DFT results

1. Zr2TaSe6, neutral Zr vacancy in a sheet, 36-site supercell, all Δμ = 0 relative to the elemental phases: DFT (PBEsol) energy of formation 4.79 eV
2. (1 1 0)-oriented monoclinic Cs2NbBr2I4 surface (space group C2/m, monoclinic), slab thickness = 20.4 Å: TASK average DOS within approximately ±0.2 eV of the Fermi level 0.719 states/eV per atom
3. Ti3TaC (space group C2/m), neutral Ti vacancy (13-fold site), 30-atom cell, from the pure elements: DFT (PBEsol) energy of formation 3.15 eV
4. (1 1 0)-oriented monoclinic NbWGe4 surface (space group C2/m, monoclinic), slab thickness = 12.4 Å: DFT (PBEsol) average DOS within approximately ±0.2 eV of the Fermi level 0.482 states/eV per atom
5. Sn4Ge4S3Se5 (space group Pm), Te substituting for S (site 2 of 3), 1 in 6: rVV10 calculated width of the largest electronic gap close to E_F 0.836 eV, calculated HOMO-LUMO energy gap ΔE_HL 0.836 eV
6. YFe4Sn6 (space group I-42m), (001) surface, 4.7 Å film: BEEF-vdW (remark: doubtful: it includes the strain energy of another functional's geometry) surface energy 0.84 J m-2
7. (1 0 1)-oriented tetragonal SrRhGa surface (space group P4/nmm, tetragonal), slab thickness = 3.7 Å: r2SCAN meta-GGA (remark: doubtful) average DOS within approximately ±0.2 eV of the Fermi level 0.466 states/eV per atom
8. 4H-tin disulfide, substitutional Bi impurity at the S site (site 2 of 2), site fraction 1/16: HSE06+D3(BJ) calculated HOMO-LUMO energy gap ΔE_HL 0.000 eV
9. (0 0 1)-oriented monoclinic BeTlBr3 surface (space group C2/m, monoclinic), slab thickness = 16.3 Å: HISS+SOC calculated bandgap energy 4.63 eV
10. trigonal zinc hexafluorotitanate (space group P-31c, trigonal), neutral Ti vacancy, 48 atoms/cell: r2SCAN meta-GGA calculated width of the largest electronic gap close to E_F 1.832 eV, calculated HOMO-LUMO energy gap ΔE_HL 1.236 eV
11. trigonal Cd4Hg2S5Se (space group P3m1, trigonal), substitutional Bi impurity at the Hg site (next to 1 S and 3 Se), site fraction 1/6: DFT-LDA (remark: doubtful) total spin magnetic moment of the cell 0.149 Bohr magnetons, maximum site-projected spin moment 0.045 Bohr magnetons
12. W4MoO12 (space group I4/mmm): HSE06 hybrid DFT average DOS within approximately ±0.4 eV of the Fermi level 0.237 states/eV per atom, spin polarization P close to the Fermi level 16.81 %, maximum site-projected spin moment 0.989 Bohr magnetons
13. MnFe2Al (space group I4/mmm): mBEEF maximum site-projected spin moment 2.505 Bohr magnetons
14. Nb2W3MoC6 (space group Pmm2): PET-OMat-S (machine-learned potential) formation enthalpy -0.20 eV per atom
15. tetragonal La2FeCoSn2N2 (space group P-4m2, tetragonal): r2SCAN meta-GGA average DOS within approximately ±0.4 eV of the Fermi level 0.338 states/eV per atom, spin polarization P close to the Fermi level -13.72 %, maximum site-projected spin moment 2.651 Bohr magnetons
16. Si2CSn (space group Fmm2), (100) surface, 5.5 Å film: HISS ionization energy 5.26 eV